Relaxed structures from a DFT study of a Ge vacancy near the interface of HfO2/SiO2 on Si0.75Ge0.25(001) strained to Si

They can include metastable forms and reference structures, such as a clean host or a free molecule. Learned potentials proposed many of the starting structures, and made any amorphous part.

A periodic cell (Ge21H4Hf33O130Si100, charge -1, net moment 1 μB), relaxed in r2SCAN:
288
Lattice="10.8885 0 0 0 10.8885 0 1.0626 -0.3853 38.1647" pbc="T T T"
O 2.895 2.816 0.064
O 8.338 8.177 0.11
Si 4.086 3.927 0.25
Si 9.492 9.323 0.226
Si 1.646 1.825 0.405
Si 7.223 7.035 0.41
Si 2.031 7.184 0.355
Si 4.089 9.546 0.426
Si 7.564 1.853 0.537
Si 9.242 3.619 0.579
Si 5.716 2.821 1.63
Si 0.259 8.225 1.552
Si 8.555 0.092 1.682
Ge 8.32 5.444 1.744
Si 3.082 5.573 1.65
Ge 5.609 8.225 1.656
Ge 2.888 0.234 1.765
Ge 0.193 2.844 1.912
Si 9.819 6.832 2.959
Si 1.536 9.598 3.042
Ge 7.038 9.648 2.982
Si 6.927 4.149 3.143
Si 4.378 6.816 3.124
Si 9.828 1.323 3.214
Si 4.346 1.652 3.187
Ge 1.799 4.237 3.213
Si 5.616 0.064 4.399
Si 8.342 2.723 4.42
Si 0.198 5.521 4.429
Ge 8.362 8.136 4.382
Si 2.916 8.197 4.371
Si 5.418 5.251 4.53
Si 0.345 0.062 4.56
Si 3.584 3.369 5.043
Si 6.898 6.704 5.748
Si 1.56 6.835 5.745
Si 6.979 1.36 5.755
Si 1.775 1.567 5.794
Si 9.732 4.087 5.774
Si 9.757 9.533 5.751
Si 4.261 9.553 5.773
Ge 5.36 2.673 6.923
Ge 2.871 5.216 6.932
Ge 8.33 -0.041 7.14
Si 8.328 5.43 7.118
Si 5.599 8.122 7.121
Si 2.912 0.034 7.163
Si 11.082 2.694 7.152
Ge 11.033 8.112 7.166
Ge 6.837 4.047 8.384
Si 4.227 6.666 8.393
Si 9.699 1.338 8.499
Si 1.494 4.083 8.525
Ge 1.524 9.536 8.518
Si 6.953 9.473 8.521
Si 4.262 1.329 8.562
Si 9.652 6.753 8.556
Si 5.644 -0.03 9.903
Si 10.989 -0.035 9.891
Ge 8.243 2.658 9.853
Si 2.896 2.75 9.868
Si 5.56 5.41 9.867
Si 11.029 5.412 9.918
Ge 2.906 8.067 9.859
Si 8.306 8.138 9.914
Si 1.504 1.354 11.106
Si 9.607 4.063 11.212
Si 6.914 6.769 11.23
Si 4.31 9.475 11.216
Si 4.255 4.071 11.318
Si 1.502 6.762 11.29
Si 9.643 9.502 11.321
Si 6.948 1.296 11.357
Ge 2.903 0.032 12.459
Ge 10.977 2.615 12.494
Si 5.604 2.685 12.725
Ge 8.264 5.424 12.65
Si 2.919 5.487 12.669
Ge 5.619 8.129 12.706
Si 11.044 8.14 12.651
Si 8.286 -0.065 12.766
Ge 1.492 4.026 13.841
Si 1.589 9.55 13.858
Si 4.228 1.277 14.027
Si 9.712 1.277 14.042
Si 9.681 6.801 14.034
Si 6.925 4.053 14.134
Si 4.178 6.86 14.164
Ge 6.977 9.471 14.304
Si 2.585 2.46 15.189
Si 10.857 5.17 15.193
Si 0.496 0.142 15.277
Si 8.658 2.93 15.297
Si 3.208 8.729 15.331
Si 5.793 5.716 15.424
Si 5.003 10.374 15.361
Si 8.205 7.79 15.595
O 1.518 1.341 15.731
O 9.76 4.065 15.786
O 7.018 6.707 15.873
H 0.732 5.786 16.302
O 3.029 3.264 16.54
O 8.136 2.166 16.654
O 11.145 10.224 16.7
H 5.245 -0.082 16.77
O 2.438 8.63 16.82
O 5.087 5.374 16.862
O 8.855 8.028 17.103
Si 1.236 9.342 17.665
Si 7.843 2.692 18.149
Si 2.571 3.344 18.085
O 6.462 3.533 18.071
O 1.05 3.948 18.22
O 10.004 5.881 18.169
Si 5.29 4.628 18.267
Si 9.751 7.473 18.342
O 11.181 8.227 18.368
O 9.214 3.433 18.65
O 2.653 1.867 18.719
O 3.803 4.175 18.773
Si 10.486 4.459 18.795
O 1.911 10.236 18.843
O 7.443 1.478 19.12
O 5.907 5.559 19.45
Si 2.035 0.735 19.671
O 8.985 7.728 19.788
O 11.43 1.27 20.056
O 6.651 10.065 20.154
Si 7.516 0.542 20.416
O 10.716 4.7 20.372
O 9.108 0.246 20.625
O 2.901 0.565 21.027
Si 6.373 5.18 20.956
Si 10.374 1.027 21.226
O 7.821 4.528 21.232
Si 9.19 7.983 21.378
Hf 5.991 8.789 21.478
O 5.279 4.148 21.606
O 6.373 6.651 21.666
O 7.054 1.218 21.803
O 3.248 5.754 21.835
O 10.36 8.942 21.751
Hf 9.71 4.459 21.982
O 4.137 8.229 22.049
O 10.019 2.411 22.072
O 9.316 6.572 22.236
O 7.851 8.561 22.215
O 2.844 3.14 22.332
O 1.541 7.689 22.326
Si 3.884 4.361 22.361
O 11.031 0.275 22.508
Si 3.007 7.181 22.542
O 5.387 10.273 22.741
Hf 3.135 1.03 22.934
O 11.283 4.807 23.309
Hf 0.683 9.231 23.291
Hf 7.577 6.631 23.491
O 2.577 9.954 23.453
Hf 6.57 0.851 23.693
O 4.89 1.952 23.74
O 1.586 1.81 23.897
O 3.835 4.595 24.02
O 6.463 5.006 23.988
Hf 10.43 1.539 24.129
O 8.853 4.864 24.117
O 8.403 1.978 24.173
O 3.343 7.206 24.216
O 5.875 7.614 24.2
Hf 1.837 3.825 24.34
Hf 4.433 9.196 24.294
O 11.455 7.831 24.831
Hf 10.424 6.033 24.897
O 8.723 7.451 24.947
O 10.635 10.604 24.908
O 6.217 10.151 25.056
O 3.713 0.333 25.224
Hf 7.497 3.607 25.181
Hf 5.036 5.923 25.155
O 10.999 3.07 25.43
O 1.376 5.482 25.628
O 6.572 1.677 25.704
Hf 4.533 2.199 25.877
O 2.711 3.013 26.069
O 5.582 4.012 26.102
Hf 2.152 7.318 26.181
O 3.713 8.772 26.196
O 6.697 6.28 26.492
O 3.756 6.025 26.678
O 8.602 9.777 26.687
O 9.791 6.006 26.774
Hf 6.819 -0.232 26.919
Hf 8.301 7.592 26.947
O 1.457 0.78 27.023
O 1.283 9.126 27.037
Hf 10.522 10.424 26.966
O 7.995 3.766 27.07
Hf 3.021 10.477 27.073
O 9.926 1.457 27.207
Hf 0.946 2.721 27.337
O 4.688 0.903 27.516
O 6.489 8.834 27.721
Hf 6.514 4.928 28.067
O 1.946 6.912 28.239
O 9.979 7.96 28.182
O 7.265 1.149 28.352
O 10.392 3.926 28.367
Hf 8.879 2.506 28.547
O 2.247 3.806 28.492
O 4.911 3.692 28.64
Hf 3.388 5.485 28.674
O 8.03 6.187 28.716
Hf 9.964 5.869 28.924
O 5.233 6.41 29.016
O 2.778 9.734 29.035
O 10.626 10.345 29.048
Hf 0.841 8.525 29.15
Hf 5.603 1.893 29.383
O 0.936 1.885 29.521
O 7.311 3.486 29.572
Hf 5.774 8.353 29.56
O 5.414 10.513 29.833
O 3.731 1.527 30.066
O 11.075 6.954 30.28
O 9.288 1.894 30.436
Hf 2.365 2.994 30.383
O 7.396 8.245 30.53
O 2.909 5.132 30.556
Hf 3.604 10.385 30.695
Hf 10.912 0.506 30.761
O 9.56 4.683 30.909
O 4.409 8.495 31.048
O 0.94 9.38 31.055
O 5.864 2.516 31.409
Hf 7.945 3.263 31.569
O 1.951 0.882 31.786
O 1.072 3.706 31.837
Si 10.593 4.525 32.136
Si 7.731 8.43 32.102
O 3.525 3.405 32.243
O 7.079 4.95 32.22
Hf 11.187 7.892 32.327
O 9.896 0.116 32.448
O 2.415 7.231 32.429
O 9.192 7.865 32.355
O 7.483 9.973 32.491
Si 4.85 2.618 32.694
Hf 2.536 5.205 32.657
O 7.825 1.726 32.794
O 11.255 5.837 32.796
O 6.516 7.611 32.907
O 3.22 9.86 32.859
O 4.272 1.133 33.047
Si 8.425 0.27 33.106
O 4.744 5.967 33.111
Hf 4.079 7.978 33.125
Si 2.758 0.497 33.176
O 9.772 3.615 33.235
Si 6.396 5.957 33.251
O 5.467 3.331 34.021
O 11.208 8.762 34.098
O 1.953 0.793 34.507
O 2.479 5.252 34.612
O 7.227 5.857 34.646
O 8.285 0.094 34.725
Si 10.011 3.461 34.905
O 3.442 7.675 34.973
O 11.54 2.906 35.224
O 8.812 2.535 35.422
O 9.672 4.943 35.438
O 9.283 7.497 35.386
O 3.514 2.562 35.488
Si 10.773 8.181 35.54
Si 1.985 1.979 35.637
Si 5.143 2.823 35.565
Si 8.517 6.088 35.627
Si 2.476 6.517 35.627
O 6.228 1.592 35.694
Si 7.84 1.267 35.753
O 11.845 7.019 35.876
O 5.479 3.837 36.79
O 10.832 9.253 36.781
O 1.89 1.317 37.107
O 2.923 6.008 37.094
O 7.883 6.026 37.112
O 8.2 0.811 37.243
H 10.809 3.626 37.408
H 5.753 9.778 37.375
O 3.995 8.105 38.092

A periodic cell (Ge21H4Hf33O130Si100, charge +1, net moment 1 μB), relaxed in r2SCAN:
288
Lattice="10.8885 0 0 0 10.8885 0 1.0626 -0.3853 38.1647" pbc="T T T"
O 2.798 2.878 0.119
O 2.882 8.691 0.115
Si 4.039 3.936 0.21
O 8.311 8.155 0.161
Si 9.456 9.314 0.199
Si 1.611 1.815 0.4
Si 7.487 1.82 0.448
Si 7.193 7.005 0.381
Si 2.05 7.286 0.355
Si 9.125 3.591 0.453
Si 4.087 9.682 0.631
Si 5.706 2.852 1.534
Si 0.233 8.236 1.538
Si 8.484 0.079 1.636
Si 3.059 5.589 1.624
Ge 8.286 5.401 1.726
Ge 5.586 8.182 1.671
Ge 10.887 2.78 1.789
Ge 2.932 0.4 2.115
Si 9.813 6.795 2.924
Ge 1.563 4.202 2.95
Ge 7.002 9.627 2.964
Si 6.903 4.079 3.125
Si 4.322 6.803 3.144
Si 1.501 9.574 3.076
Si 9.737 1.281 3.193
Si 2.845 2.489 4.136
Si 5.548 -0.02 4.381
Si 8.298 2.68 4.428
Si 0.164 5.468 4.433
Ge 8.369 8.109 4.372
Si 2.868 8.167 4.404
Si 5.598 5.4 4.508
Si 0.167 10.807 4.535
Si 4.189 3.893 5.614
Si 6.909 1.319 5.728
Si 1.556 1.337 5.767
Si 9.69 4.06 5.77
Si 1.529 6.793 5.755
Si 6.984 6.767 5.818
Si 4.244 9.507 5.784
Si 9.675 9.46 5.809
Ge 5.554 2.659 7.124
Si 11.063 2.699 7.141
Ge 2.869 5.333 7.071
Ge 8.286 -0.064 7.151
Si 2.918 0.009 7.162
Si 8.368 5.428 7.172
Si 5.621 8.131 7.172
Ge 11.036 8.09 7.187
Si 9.691 1.324 8.498
Si 1.503 4.049 8.539
Ge 6.945 4.07 8.518
Si 4.267 6.714 8.488
Ge 1.528 9.524 8.537
Si 4.247 1.323 8.585
Si 9.677 6.751 8.604
Si 6.947 9.478 8.577
Si 5.636 -0.021 9.941
Si 10.988 -0.046 9.902
Ge 8.314 2.649 9.933
Si 2.904 2.743 9.902
Si 5.588 5.413 9.934
Si 11.057 5.397 9.945
Ge 2.922 8.094 9.917
Si 8.318 8.133 9.954
Si 1.504 1.345 11.126
Si 9.656 4.061 11.275
Si 1.52 6.758 11.317
Si 6.936 6.775 11.285
Si 4.324 9.489 11.271
Si 6.961 1.293 11.39
Si 4.266 4.066 11.354
Si 9.652 9.501 11.351
Ge 2.907 0.039 12.497
Ge 11.014 2.609 12.546
Ge 8.289 5.419 12.695
Si 2.937 5.49 12.701
Ge 5.639 8.14 12.75
Si 11.057 8.133 12.675
Si 8.295 -0.07 12.799
Si 5.622 2.684 12.757
Ge 1.522 4.028 13.877
Si 1.6 9.544 13.88
Si 4.243 1.275 14.058
Si 9.728 1.27 14.067
Si 9.703 6.801 14.067
Si 6.939 4.048 14.168
Si 4.194 6.864 14.189
Ge 6.996 9.474 14.348
Si 2.607 2.461 15.227
Si 10.883 5.17 15.229
Si 0.507 0.131 15.308
Si 8.675 2.919 15.329
Si 3.219 8.726 15.36
Si 5.016 10.374 15.395
Si 5.799 5.714 15.456
Si 8.225 7.786 15.63
O 1.532 1.335 15.727
O 9.779 4.059 15.784
O 7.035 6.701 15.868
H 0.767 5.784 16.327
O 3.044 3.266 16.562
O 8.159 2.143 16.667
O 11.158 10.208 16.713
H 5.257 -0.071 16.798
O 2.444 8.618 16.828
O 5.077 5.389 16.877
O 8.875 8.027 17.117
Si 1.247 9.329 17.695
O 6.477 3.546 18.01
Si 2.581 3.339 18.117
Si 7.846 2.69 18.164
O 1.059 3.942 18.222
O 10.014 5.868 18.151
Si 5.302 4.624 18.28
Si 9.764 7.455 18.367
O 11.195 8.208 18.377
O 9.223 3.428 18.644
O 2.668 1.853 18.718
O 3.819 4.169 18.787
Si 10.495 4.453 18.811
O 1.933 10.231 18.846
O 7.411 1.492 19.128
O 5.936 5.547 19.449
Si 2.052 0.729 19.688
O 8.986 7.708 19.791
O 0.558 1.265 20.051
O 6.659 10.057 20.142
Si 7.52 0.534 20.414
O 10.725 4.708 20.376
O 9.119 0.254 20.581
O 2.921 0.553 21.032
Si 6.388 5.175 20.965
Si 10.377 1.023 21.215
O 7.834 4.518 21.225
Si 9.196 7.978 21.385
Hf 5.997 8.79 21.481
O 5.289 4.142 21.599
O 6.387 6.65 21.662
O 10.375 8.938 21.722
O 7.074 1.202 21.806
O 3.258 5.744 21.828
Hf 9.715 4.453 21.992
O 4.146 8.22 22.041
O 10.024 2.408 22.058
O 9.324 6.569 22.239
O 7.861 8.563 22.215
O 2.856 3.129 22.325
O 1.549 7.68 22.312
Si 3.894 4.351 22.358
O 11.024 0.266 22.497
Si 3.014 7.171 22.533
O 5.385 10.273 22.736
Hf 3.15 1.022 22.945
O 11.294 4.804 23.302
Hf 0.69 9.221 23.277
O 2.579 9.945 23.447
Hf 7.583 6.63 23.494
Hf 6.578 0.843 23.694
O 4.904 1.953 23.739
O 1.59 1.802 23.889
O 3.843 4.586 24.016
O 6.47 5.003 23.981
Hf 10.435 1.531 24.12
O 8.862 4.856 24.108
O 8.409 1.975 24.166
O 3.348 7.196 24.208
O 5.88 7.61 24.193
Hf 1.845 3.818 24.332
Hf 4.436 9.186 24.285
O 11.463 7.821 24.818
Hf 10.435 6.025 24.89
O 8.734 7.446 24.944
O 10.641 10.595 24.896
O 6.222 10.142 25.049
Hf 5.039 5.918 25.147
O 3.717 0.332 25.208
Hf 7.505 3.601 25.171
O 11.005 3.067 25.42
O 1.384 5.474 25.623
O 6.581 1.667 25.703
Hf 4.542 2.2 25.871
O 2.716 3.007 26.063
O 5.59 4.008 26.097
Hf 2.157 7.311 26.17
O 3.716 8.767 26.187
O 6.704 6.272 26.482
O 3.763 6.021 26.676
O 8.61 9.767 26.679
O 9.799 5.996 26.769
Hf 6.829 -0.243 26.908
Hf 8.307 7.583 26.938
Hf 10.529 10.419 26.948
O 1.459 0.777 27.015
O 1.283 9.117 27.025
O 8.001 3.756 27.062
Hf 3.023 10.475 27.053
O 9.931 1.452 27.191
Hf 0.948 2.718 27.32
O 4.685 0.9 27.508
O 6.5 8.816 27.703
Hf 6.514 4.918 28.051
O 1.941 6.9 28.233
O 9.981 7.944 28.182
O 7.268 1.135 28.344
O 10.393 3.915 28.366
Hf 8.88 2.494 28.527
O 2.246 3.801 28.491
O 4.909 3.68 28.63
Hf 3.385 5.48 28.666
O 8.035 6.166 28.708
Hf 9.968 5.859 28.908
O 5.236 6.396 29.008
O 2.774 9.722 29.014
O 10.629 10.336 29.036
Hf 0.842 8.516 29.135
Hf 5.602 1.883 29.357
O 0.937 1.877 29.519
Hf 5.785 8.334 29.532
O 7.308 3.471 29.561
O 5.414 10.49 29.807
O 3.736 1.516 30.067
O 11.073 6.946 30.286
O 9.282 1.879 30.428
Hf 2.368 2.984 30.373
O 7.407 8.212 30.508
O 2.911 5.129 30.561
Hf 10.912 0.496 30.74
Hf 3.607 10.372 30.66
O 9.561 4.66 30.925
O 4.412 8.473 31.021
O 0.947 9.37 31.045
O 5.869 2.494 31.399
Hf 7.945 3.244 31.538
O 1.953 0.877 31.78
O 1.084 3.696 31.844
Si 10.602 4.506 32.141
Si 7.735 8.419 32.075
O 3.528 3.399 32.239
O 7.087 4.93 32.216
Hf 11.188 7.872 32.292
O 9.899 0.098 32.437
O 2.418 7.218 32.42
O 9.194 7.865 32.366
O 7.472 9.967 32.442
Hf 2.541 5.197 32.648
Si 4.852 2.606 32.671
O 7.831 1.723 32.803
O 11.257 5.819 32.81
O 3.241 9.853 32.826
O 6.523 7.6 32.892
Si 8.421 0.252 33.063
O 4.273 1.137 33.076
O 4.75 5.957 33.106
Hf 4.099 7.973 33.066
Si 2.767 0.48 33.152
O 9.799 3.582 33.249
Si 6.4 5.947 33.229
O 5.46 3.33 34.007
O 11.229 8.723 34.096
O 1.959 0.747 34.497
O 2.512 5.279 34.631
O 7.232 5.842 34.635
O 8.266 0.049 34.687
Si 10.016 3.416 34.897
O 3.467 7.736 34.946
O 11.542 2.859 35.264
O 8.828 2.482 35.444
O 9.311 7.451 35.413
O 3.507 2.534 35.509
Si 5.131 2.8 35.521
O 9.668 4.891 35.46
Si 10.795 8.149 35.525
Si 1.99 1.924 35.617
Si 8.524 6.05 35.602
Si 2.529 6.572 35.599
Si 7.822 1.224 35.694
O 6.216 1.577 35.677
O 1.005 7.034 35.939
O 5.449 3.805 36.776
O 10.798 9.235 36.777
O 1.924 1.232 37.098
O 7.874 5.996 37.099
O 3.064 6.149 37.085
O 8.136 0.727 37.198
H 10.77 3.655 37.342
H 5.702 10.012 37.615

A periodic cell (Ge21H4Hf33O130Si100, charge +2), relaxed in HSE06:
288
Lattice="10.8885 0 0 0 10.8885 0 1.0626 -0.3853 38.1647" pbc="T T T"
O 2.945 2.75 0.167
Si 4.126 3.871 0.22
O 8.357 8.144 0.197
Si 9.536 9.258 0.196
Si 1.997 6.992 0.314
Si 4.087 9.351 0.261
Si 1.667 1.783 0.37
Si 7.259 6.976 0.389
Si 7.674 1.824 0.484
Si 9.363 3.597 0.615
Si 0.275 8.116 1.509
Ge 2.837 0.038 1.563
Si 8.605 0.051 1.643
Si 5.793 2.796 1.573
Ge 5.634 8.189 1.608
Si 3.134 5.468 1.683
Ge 8.34 5.384 1.752
Ge 0.285 2.758 1.998
Si 4.527 1.21 2.738
Ge 7.041 9.643 2.918
Si 9.855 6.761 2.952
Si 1.54 9.493 2.987
Si 4.374 6.837 3.085
Si 9.804 1.289 3.219
Si 6.943 4.093 3.152
Ge 1.94 4.144 3.341
Ge 8.367 8.111 4.345
Si 5.623 0.042 4.417
Si 8.355 2.708 4.434
Si 2.91 8.172 4.366
Si 5.569 5.416 4.483
Si 0.248 5.474 4.463
Si 0.23 10.77 4.478
Si 3.915 4.052 5.464
Si 4.278 9.514 5.749
Si 6.946 1.406 5.752
Si 9.723 4.093 5.776
Si 6.975 6.776 5.805
Si 1.514 6.895 5.77
Si 9.649 9.501 5.788
Si 1.366 1.123 6.076
Ge 5.392 2.74 6.96
Ge 8.288 0.017 7.145
Ge 2.838 5.454 7.093
Si 3.029 0.014 7.189
Si 11.032 2.749 7.218
Si 8.361 5.456 7.151
Si 5.631 8.169 7.151
Ge 10.988 8.151 7.175
Ge 6.842 4.127 8.43
Si 4.256 6.802 8.491
Ge 1.462 9.595 8.523
Si 4.26 1.411 8.588
Si 9.639 1.369 8.557
Si 1.506 4.122 8.553
Si 9.65 6.789 8.598
Si 6.952 9.529 8.555
Si 5.646 0.039 9.916
Si 10.967 0.028 9.924
Ge 8.217 2.723 9.9
Si 2.891 2.805 9.903
Si 11.03 5.449 9.939
Si 5.558 5.477 9.913
Ge 2.908 8.176 9.911
Si 8.302 8.186 9.936
Si 1.491 1.413 11.127
Si 9.602 4.123 11.243
Si 4.253 4.127 11.345
Si 1.489 6.823 11.299
Si 6.915 6.832 11.262
Si 9.63 9.546 11.345
Si 4.31 9.571 11.253
Si 6.93 1.348 11.393
Ge 2.897 0.111 12.488
Ge 10.961 2.665 12.516
Ge 8.263 5.485 12.678
Si 2.92 5.557 12.676
Ge 5.615 8.193 12.725
Si 11.035 8.188 12.666
Si 8.273 -0.018 12.781
Si 5.594 2.74 12.752
Ge 1.486 4.092 13.833
Si 1.587 9.599 13.852
Si 9.698 1.318 14.049
Si 4.22 1.338 14.058
Si 6.92 4.107 14.146
Si 9.678 6.859 14.055
Si 4.175 6.919 14.173
Ge 6.97 9.525 14.327
Si 2.57 2.524 15.2
Si 10.852 5.22 15.205
Si 0.484 0.18 15.275
Si 8.642 2.966 15.308
Si 3.198 8.78 15.333
Si 5.782 5.761 15.442
Si 4.994 10.427 15.375
Si 8.203 7.841 15.622
O 1.493 1.397 15.667
O 9.749 4.106 15.731
O 7.008 6.761 15.825
H 0.736 5.822 16.307
O 2.983 3.329 16.533
O 8.119 2.193 16.636
O 11.147 10.255 16.672
H 5.247 -0.03 16.777
O 2.42 8.663 16.788
O 5.081 5.417 16.859
O 8.849 8.07 17.103
Si 1.23 9.379 17.665
O 6.427 3.543 18.004
Si 7.815 2.72 18.147
Si 2.536 3.392 18.096
O 10.002 5.922 18.133
O 1.02 3.997 18.199
Si 5.278 4.648 18.269
O 11.172 8.264 18.337
Si 9.746 7.504 18.356
O 9.181 3.489 18.593
O 2.62 1.907 18.689
O 3.783 4.216 18.748
Si 10.458 4.501 18.795
O 1.926 10.282 18.799
O 7.424 1.508 19.106
O 5.92 5.558 19.436
Si 2.03 0.77 19.662
O 8.984 7.752 19.781
O 11.418 1.27 20.034
O 6.638 10.081 20.12
Si 7.502 0.552 20.4
O 10.677 4.726 20.358
O 9.098 0.267 20.579
O 2.907 0.595 20.993
Si 6.364 5.19 20.958
Si 10.358 1.032 21.206
O 7.804 4.531 21.222
Si 9.176 7.992 21.383
Hf 5.978 8.805 21.457
O 5.259 4.167 21.586
O 6.363 6.664 21.649
O 7.048 1.216 21.788
O 3.233 5.767 21.826
O 10.349 8.942 21.75
O 10.009 2.417 22.046
Hf 9.686 4.463 21.989
O 4.139 8.234 22.037
O 9.292 6.576 22.219
O 7.835 8.568 22.197
O 2.84 3.155 22.321
O 1.545 7.712 22.305
Si 3.872 4.378 22.353
O 11.009 0.278 22.484
Si 3.003 7.195 22.53
O 5.392 10.269 22.733
Hf 3.124 1.043 22.915
O 11.261 4.806 23.3
Hf 0.685 9.24 23.279
O 2.579 9.973 23.429
Hf 7.558 6.641 23.486
Hf 6.564 0.852 23.681
O 4.872 1.937 23.731
O 1.572 1.821 23.864
O 3.827 4.606 24.006
O 6.456 5.012 23.987
Hf 10.423 1.546 24.104
O 8.839 4.866 24.095
O 8.393 1.988 24.16
O 3.334 7.218 24.202
O 5.864 7.61 24.204
Hf 1.83 3.832 24.326
Hf 4.427 9.201 24.286
O 11.448 7.833 24.814
Hf 10.413 6.035 24.88
O 8.715 7.438 24.94
O 10.638 10.62 24.894
O 6.213 10.154 25.047
O 3.705 0.325 25.233
Hf 7.486 3.61 25.176
Hf 5.028 5.919 25.152
O 10.996 3.063 25.414
O 1.363 5.486 25.605
O 6.56 1.679 25.683
Hf 4.523 2.189 25.862
O 2.699 3.01 26.045
O 5.571 4.008 26.098
Hf 2.142 7.317 26.162
O 3.699 8.771 26.184
O 6.689 6.267 26.494
O 3.74 6.026 26.67
O 8.609 9.764 26.676
O 9.779 5.993 26.761
Hf 6.828 -0.25 26.905
Hf 8.296 7.577 26.939
Hf 10.527 10.428 26.944
O 1.458 0.775 27.033
O 1.276 9.12 27.033
O 7.975 3.748 27.074
Hf 3.02 10.468 27.072
O 9.932 1.455 27.206
Hf 0.934 2.713 27.308
O 4.68 0.907 27.515
O 6.51 8.822 27.729
Hf 6.504 4.917 28.061
O 1.919 6.888 28.223
O 9.974 7.926 28.179
O 7.255 1.131 28.34
O 10.382 3.907 28.366
Hf 8.866 2.493 28.533
O 2.239 3.782 28.484
Hf 3.372 5.472 28.647
O 4.903 3.678 28.65
O 8.027 6.163 28.712
Hf 9.961 5.859 28.892
O 5.211 6.402 29.01
O 2.778 9.695 29.033
O 10.625 10.322 29.035
Hf 0.834 8.509 29.127
Hf 5.59 1.867 29.356
O 0.933 1.863 29.549
O 7.295 3.454 29.574
Hf 5.779 8.336 29.558
O 5.39 10.468 29.813
O 3.733 1.491 30.087
O 11.058 6.943 30.283
O 9.262 1.854 30.43
Hf 2.374 2.969 30.36
O 2.895 5.113 30.543
O 7.393 8.231 30.551
Hf 10.901 0.481 30.74
Hf 3.593 10.346 30.689
O 9.557 4.62 30.943
O 0.944 9.354 31.042
O 4.429 8.475 31.085
O 5.88 2.454 31.42
Hf 7.94 3.222 31.545
O 1.958 0.83 31.807
O 1.097 3.679 31.841
Si 10.614 4.483 32.141
Si 7.736 8.421 32.111
O 3.55 3.392 32.225
O 7.096 4.906 32.253
Hf 11.183 7.854 32.278
O 2.426 7.209 32.447
O 9.196 7.866 32.384
O 9.907 0.088 32.453
O 7.483 9.96 32.518
Hf 2.544 5.183 32.607
Si 4.853 2.583 32.677
O 7.859 1.721 32.841
O 11.268 5.808 32.779
O 6.54 7.587 32.932
O 3.244 9.832 32.905
Si 8.444 0.252 33.099
O 4.261 1.129 33.104
O 4.768 5.946 33.127
Hf 4.089 7.948 33.126
Si 2.763 0.462 33.184
Si 6.415 5.938 33.248
O 9.839 3.583 33.282
O 5.462 3.291 34.025
O 11.249 8.687 34.103
O 1.966 0.773 34.53
O 2.461 5.179 34.59
O 8.32 0.07 34.735
O 7.248 5.834 34.661
Si 10.048 3.439 34.917
O 3.477 7.585 35.02
O 11.561 2.887 35.309
O 9.32 7.453 35.446
O 8.865 2.514 35.483
Si 5.163 2.777 35.541
O 9.694 4.902 35.498
Si 10.822 8.114 35.523
Si 2.003 1.957 35.632
O 3.542 2.511 35.576
Si 8.54 6.048 35.613
Si 2.491 6.425 35.6
Si 7.878 1.251 35.726
O 6.267 1.576 35.732
O 1.002 6.98 35.95
O 5.49 3.788 36.8
O 10.86 9.197 36.789
O 1.889 1.307 37.135
O 2.888 5.817 37.086
O 7.902 5.986 37.121
O 8.227 0.796 37.246
H 5.708 9.58 37.199
H 10.99 3.67 37.496
O 4.017 7.865 38.067
